Simulation summary

Task: estimate the LAK on r2SCAN geometries result for an H atom (of a hydroxyl; nearest O at 0.974 and 2.20 Å; its O has In at 2.19 Å (which has 5 O), In at 2.19 Å (6 O), In at 2.30 Å (5 O)) at an O vacancy holding two H (charge +2; as one H on metal and a hydroxyl; the missing O was bonded to 2 In and 1 Zn; nearest metals In at 2.1 Å, Zn at 2.1 Å, In at 2.2 Å, Ga at 2.9 Å and Zn at 3.4 Å) in amorphous InGaZnO4 (cooled at 3 K/ps) (remark: such values missed their lab check, which had only other elements; a learned potential made the glass).
Answer: ²H QCC (C_Q) 0.274 MHz and quadrupole asymmetry parameter η 0.05

Q: What does r²SCAN give for an H atom (of a hydroxyl; nearest O at 0.994 and 1.76 Å; its O has Zn at 1.93 Å (which has 4 O), Zn at 2.20 Å (4 O), In at 2.37 Å (3 O)) at interstitial H (charge -1; as a hydroxyl; nearest metals Zn at 2.5 Å, Zn at 2.5 Å, In at 2.6 Å, In at 2.9 Å and In at 3.0 Å) in amorphous 4:2:3 indium-gallium-zinc oxide (remark: such values missed their lab check, which had only other elements; a learned potential made the glass; it may ionize in a larger cell; metals trap two of the electrons, and in HSE06 such forms are almost never as stable as charge +1)?
A: The ²H QCC (C_Q) is 0.208 MHz and the quadrupole asymmetry parameter η is 0.03.

Task: estimate the HSE06 on r2SCAN geometries result for an H atom (neighbours Ga at 1.55 Å (which has 3 O), Zn at 1.71 Å (4 O); nearest O at 2.22 and 2.59 Å) at interstitial H (charge -1; as H on metal; nearest metals Ga at 1.5 Å, Zn at 1.7 Å, Ga at 2.9 Å, Ga at 3.3 Å and Ga at 3.4 Å) in amorphous 1:4:1 indium-gallium-zinc oxide (remark: such values missed their lab check, which had only other elements; a learned potential made the glass; usually not the lowest form at this charge).
Answer: ²H QCC (C_Q) 0.100 MHz and quadrupole asymmetry parameter η 0.23

Task: estimate the LAK on r2SCAN geometries result for an H atom (neighbours In at 1.85 Å (which has 4 O), Zn at 1.86 Å (4 O); nearest O at 2.72 and 2.80 Å) at an O vacancy holding two H (charge +2; as one H on metal and a hydroxyl; the missing O was bonded to 2 In and 1 Zn; nearest metals Zn at 1.9 Å, In at 2.0 Å, In at 2.3 Å, In at 3.2 Å and In at 3.4 Å) in indium zinc oxide (amorphous, 1 In per 1 Zn) (remark: such values missed their lab check, which had only other elements; a learned potential made the glass).
Answer: ²H QCC (C_Q) 0.051 MHz and quadrupole asymmetry parameter η 0.48

Q: What does r²SCAN give for an H atom (of a hydroxyl; nearest O at 1.003 and 1.71 Å; its O has Zn at 1.94 Å (which has 4 O), Zn at 2.05 Å (4 O), Zn at 2.07 Å (4 O)) at interstitial H (charge +1; as a hydroxyl; nearest metals Zn at 2.4 Å, Zn at 2.4 Å, Zn at 2.6 Å, Zn at 2.8 Å and Zn at 2.8 Å) in gallium zinc oxide (amorphous, 1 Ga per 5 Zn) (remark: such values missed their lab check, which had only other elements; a learned potential made the glass; includes a lasting rearrangement of the glass)?
A: The ²H QCC (C_Q) is 0.187 MHz and the quadrupole asymmetry parameter η is 0.06.

Task: estimate the LAK on r2SCAN geometries result for an H atom (of a hydroxyl; nearest O at 0.971 and 2.21 Å; its O has Ga at 2.05 Å (which has 5 O), Zn at 2.09 Å (4 O), Zn at 2.30 Å (5 O)) at interstitial H (charge -1; as a hydroxyl; nearest metals Zn at 2.4 Å, Zn at 2.5 Å, Ga at 2.5 Å, Zn at 2.8 Å and In at 3.1 Å) in amorphous In-Ga-Zn oxide (In:Ga:Zn = 1:3:2) (remark: such values missed their lab check, which had only other elements; a learned potential made the glass; metals trap two of the electrons, and in HSE06 such forms are almost never as stable as charge +1; includes a lasting rearrangement of the glass).
Answer: ²H QCC (C_Q) 0.282 MHz and quadrupole asymmetry parameter η 0.04